First-principles data

When an N atom (bonded to H, C and N, and to Ta of the surface) of intact adsorbed benzotriazole on bare cubic TaN(100), distorted (coverage 0.65 per nm²) is calculated with r2SCAN ΔSCF on r2SCAN+rVV10 geometries (remark: not checked against measurements; the thin slab distorts; the surface is metastable, as it has a lower form; the slab is probably too thin, so it may be 0.4 eV off), the core-level N 1s binding-energy shift (relative to N bonded to H, C and N in gaseous benzotriazole, after adding the adsorbate-free surface's work function) is -2.88 eV, the initial-state part of the N 1s shift (relative to N bonded to H, C and N in gaseous benzotriazole, after adding the adsorbate-free surface's work function) is -0.25 eV and the final-state (screening) part of the N 1s shift (relative to N bonded to H, C and N in gaseous benzotriazole, after adding the adsorbate-free surface's work function) is -2.63 eV. When a Zn atom (bonded to 4 O at 1.94 to 2.07 Å) (the lower in coupling of 2 such) in amorphous gallium zinc oxide with an atomic Ga:Zn ratio of 1:5 (defect-free, quenched sample 4) is calculated with HSE06 on r2SCAN geometries (remark: such values missed their lab check; a learned potential made the glass), the quadrupole coupling C_Q of ⁶⁷Zn is 13.8 MHz. We ran transition-state theory on r2SCAN+rVV10 on the reaction La-O + NH3 → La-NH2 + H-O of one molecule with one La-O bond in amorphous La2Si2O7 (at one 2.64 Å bond picked as typical, with the attacked La bonded to 8 O, and the leaving O to 1 Si and 3 La at angles of 94°, 98° and 113° to the bond) (remark: not checked against measurements; a learned potential made the glass; other bonds change too; may be several orders of magnitude too high; the search is unsure in glasses with a metal; the attacked bond doesn't fully break; a higher saddle may lie on the way; no tunnelling or back reaction) and found that its log10 of the rate constant in s⁻¹ (once the molecule is beside the bond, 25 °C) is -12.7 and its log10 of the rate per bond in s⁻¹ (in equilibrium with the gas at 1 bar, 25 °C) is -24.7. We ran LAK ΔSCF on r2SCAN geometries on an O atom (neighbours Ga at 1.86 Å (which has 4 O), Zn at 1.93 Å (4 O), Zn at 1.95 Å (4 O)) in amorphous Ga-Zn oxide (Ga:Zn = 1:2) (defect-free, quenched sample 4) (remark: not checked against measurements; a learned potential made the glass) and found that its core-level O 1s binding-energy shift (relative to its element's mean in the defect-free film) is -0.13 eV. When the band of the O-H stretch of hydrogen-bonded OH bonded to two Hf (one mode per cell) at the reacting site before the step O-H* + GaEt3 → O-GaEt2* + C2H6 on HfO₂(1̄11) (monoclinic, hydroxylated, terminal OH 2.3/nm², bridging OH 2.3/nm²) (1.3 nm² cell) is calculated with PBEsol, the mean length of the stretching bonds is 1.030 Å. When an O atom (bonded to 3 Ga at 1.86 to 2.03 Å) in amorphous indium gallium oxide with an atomic In:Ga ratio of 1:5 (defect-free, quenched sample 6) is calculated with HSE06 on r2SCAN geometries (remark: such values missed their lab check; a learned potential made the glass), the quadrupole coupling C_Q of ¹⁷O is 4.21 MHz. When IrF adsorbed on Ir(111) already carrying 3.9 N adatoms per square nanometre (1.03 nm² cell) is calculated with r2SCAN+rVV10//rev-vdW-DF2 (remark: the same calculation in rev-vdW-DF2 missed its lab check on clean surfaces), the formation energy (against Ir(s), HF(g) and H2(g)) is 1.36 eV and the change in adsorption energy from the clean surface (positive if weaker) is 0.71 eV. We ran r²SCAN on a B dopant on a Be site (B_Be) in wurtzite beryllium oxide (net spin 0 μB at charge -3 and 1 μB at charge -4, in a metastable form at charge -4) (remark: the same atoms are lower as another defect; an unsure charge correction; one vibration describes it poorly; such barriers missed their lab check, and real ones can be far lower) and found that its classical capture barrier from the configuration-coordinate curves (electron capture at charge -3) is 0.54 eV and its Marcus capture barrier (electron capture at charge -3) is 0.43 eV. We ran transition-state theory on r2SCAN+rVV10 on the ligand transfer F* + TiCl4 → Cl* + TiFCl3, which hands Cl to a top Sn atom (originally bonded to 5 O and 1 F) on fluorinated rutile SnO₂(110) slab with 9.3 surface F per nm² (1.29 nm² cell) (remark: this method missed its lab check on barriers; a higher saddle may lie on the way; sensitive to the slab's thickness) and found that its log10 of the rate of crossing the barrier in s⁻¹ (from the gas at 1 Torr, per free site, 150 °C) is 1.2, its log10 of the rate of crossing the barrier in s⁻¹ (from the gas at 1 Torr, per free site, 250 °C) is 1.1, its log10 of the rate of crossing the barrier in s⁻¹ (from the gas at 1 Torr, per free site, 350 °C) is 1.0, its log10 of the rate constant of crossing the barrier in s⁻¹ (from the adsorbed state, 150 °C) is 7.6, its log10 of the rate constant of crossing the barrier in s⁻¹ (from the adsorbed state, 250 °C) is 8.4 and its log10 of the rate constant of crossing the barrier in s⁻¹ (from the adsorbed state, 350 °C) is 9.0. We ran r2SCAN+rVV10//rev-vdW-DF2 on the reaction Rh(acac)3(g) + 3/2 chd(g) → Rh(s) + 3 Hacac(g) + 3/2 C6H6(g) (Hacac: acetylacetone (enol), acac: acetylacetonate, chd: 1,3-cyclohexadiene) (remark: this method missed its lab check, putting depositions too far uphill) and found that its electronic reaction energy is -0.76 eV, its reaction free energy with each gas at 1 bar (200 °C) is -2.59 eV, its reaction free energy with each gas at 1 bar (300 °C) is -2.93 eV and its reaction free energy with each gas at 1 bar (400 °C) is -3.26 eV. When a Se–F defect pair (Se_Si–Fᵢ) in silicon (charge 0, spin 1/2, about Cs symmetry, nucleus: Se with 3 Si at 2.41 to 2.42 Å and 1 F at 2.50 Å, part of the defect, 2.42 Å from the atom with the most spin) is calculated with r2SCAN on HSE06 geometries (remark: probably depends on the cell's size; sensitive to the k-mesh; the isotropic part lacks core polarization; in a test radical the isotropic part was over 25% off the all-electron value), the isotropic ⁷⁷Se hyperfine coupling a is 513 MHz and the axial ⁷⁷Se hyperfine coupling b (A∥ = a + 2b) is 22.9 MHz. We ran rev-vdW-DF2 on subsurface interstitial N under the W(110) surface (the most weakly bound atom of an adsorbed layer of 10.5 N atoms/nm² (6 per cell), with the others left on the surface, most stable site up to 2.15 Å deep) and found that its vibrational frequency of N in the fixed host (lowest of three modes) is 472 cm⁻¹, its vibrational frequency of N in the fixed host (middle of three modes) is 475 cm⁻¹ and its vibrational frequency of N in the fixed host (highest of three modes) is 755 cm⁻¹.